DFT results

C13H13BrO4S in P-1 / r2SCAN+rVV10 / theoretical bandgap: 3.52 eV
Ba2RhIr in Amm2 / r²SCAN / atomic volume: 30.7 A^3/atom
Nb4Ag2O11 in R3c / r²SCAN / average Bader volume of Ag: 18.9 Å3 / average Bader volume of Nb: 8.8 Å3 / average Bader volume of O: 12.2 Å3
HfTiS6 in Pm / r2SCAN+rVV10 / C46: 0.9 GPa
SnFe6V5 in Immm / r²SCAN / enthalpy of formation: -0.02 eV per atom
MnCrSb2 in P-3m1 / r²SCAN / number of 5p electrons per antimony atom in filled states: 3.8 / occupied Sb 5p band center relative to the Fermi level: -3.02 eV
MnNaKSe3 in P-1 / r2SCAN+rVV10 / atomic volume: 25.7 A^3/atom
Pt9TiSc2 in P4/mmm / r²SCAN / optical dielectric constant (real part, 633 nm): 17 / Im(ε) at 633 nm: 33
Ta7P16O56 in P-1 / HSE06 / theoretical direct band gap: 0.16 eV
Bi8Pt3Co in P2/m / r2SCAN+rVV10 / ε2^inter(0.5 eV): 41 / ε2^inter(0.75 eV): 41 / ε2^inter(1 eV): 36 / ε2^inter(1.25 eV): 35 / ε2^inter(1.5 eV): 35 / ε2^inter(2 eV): 32
SnAg3Cl2F6 in C2/m / HSE06 / magnitude of the largest Ag magnetic moment within atomic spheres: 0.37 μB / magnitude of the largest Cl magnetic moment within atomic spheres: 0.12 μB
Au3Ca4 in R-3m / r²SCAN / atomic volume: 26.6 A^3/atom
AcTlO3 in P2_1/m / r²SCAN / C44: 42.3 GPa / C55: 20.0 GPa / C66: 34.6 GPa / C15: -3.0 GPa / C25: -6.3 GPa / C35: -6.1 GPa
Eu4Bi2O in I4/mmm / r2SCAN+rVV10 / O quadrupolar coupling constant CQ (absolute value): 2.28 MHz / highest-frequency O NQR line: 0.684 MHz
C11H12Cl4CuN2 in C2/c / r2SCAN+rVV10 / minimum hydrogen–carbon bond distance d_min: 1.08 Å / minimum nitrogen–carbon bond distance d_min: 1.35 Å / minimum copper–chlorine bond distance d_min: 2.25 Å
YCsP2Se4S3 in C2 / r2SCAN+rVV10 / enthalpy of formation: -0.93 eV per atom